Calculated properties

α-cristobalite SiO2(101) with 4.9 single silanols per nm², reaction O-ZnMe* + NH3 → O-Zn(NH2)* + CH4 (co-reactant's ligand exchange; following O-H* + ZnMe2 → O-ZnMe* + CH4; the grafted Zn is bonded to one O of the surface), 1.63 nm² cell by transition-state theory on rev-vdW-DF2//r²SCAN+rVV10 (remark: r2SCAN+rVV10 missed its lab check on barriers) => log10 of the rate constant of crossing the barrier in s⁻¹ (from the adsorbed state, 300 °C) 4.1, log10 of the rate constant of crossing the barrier in s⁻¹ (from the adsorbed state, 400 °C) 5.3
BeTe (beryllium telluride) [F-43m], [110] tensile deformation with full transverse and shear relaxation by DFT-r2SCAN (remark: on a k-mesh that may miss the band edges) => calculated band gap (at 12.5% tensile strain) 1.46 eV, calculated band gap (at 15% tensile strain) 1.35 eV, calculated band gap (at 17.5% tensile strain) 1.26 eV, calculated band gap (at 20% tensile strain) 1.20 eV, calculated band gap (at 22.5% tensile strain) 1.09 eV, calculated band gap (at 25% tensile strain) 0.94 eV